DFT results

| Formula | Space group | Theory | Result |
|---|---|---|---|
| monoclinic Li2PbRh2O6 | C2/m, no. 12 | HSE06 | theoretical direct gap Eg^dir 2.68 eV; theoretical SOC-corrected band gap 2.24 eV; theoretical SOC-corrected minimum direct gap 2.69 eV |
| hP12-tungsten diboride | P63/mmc, no. 194 | r2SCAN | 5d orbital population per W atom (occupied states) 4.9; centre of gravity of the occupied W 5d states with respect to the Fermi energy -4.43 eV; 2p orbital population per B atom (occupied states) 2.5; centre of gravity of the occupied B 2p states with respect to the Fermi energy -6.30 eV |
| CaCrF6 | R-3 | r²SCAN+U | nearest-neighbour Cr–F distance 1.83 Å; nearest-neighbour Ca–F distance 2.26 Å |
| orthorhombic BaSrOSe | Pca21, no. 29 | r²SCAN+rVV10 | mh* (∥ c) 0.34 m_e; effective hole mass parallel to a 1.6 m_e |